Calculated properties

Calculations on Sc substituting for Al (site 2 of 5) in TiAl3 (space group I4/mmm) (4.17% Sc) with HSE06 hybrid DFT yield a D(E) averaged from about 0.4 eV below to about 0.4 eV above E_F of 0.354 states/eV per atom.
Calculations on Sc4Pd2AgGa (space group R-3m) with r2SCAN meta-GGA yield a D(E) averaged from about 0.4 eV below to about 0.4 eV above E_F of 0.644 states/eV per atom.
With HISS, we obtain for magnesium incorporated on the bismuth sublattice (8-fold site) in CaRhBi2 (space group P4/nmm) (1 in every 16 substituted) a D(E) averaged from about 0.4 eV below to about 0.4 eV above E_F of 0.448 states/eV per atom.
Calculations on YPTe (space group P2_1/m) with MGGAC yield a D(E) averaged from about 0.4 eV below to about 0.4 eV above E_F of 0.241 states/eV per atom.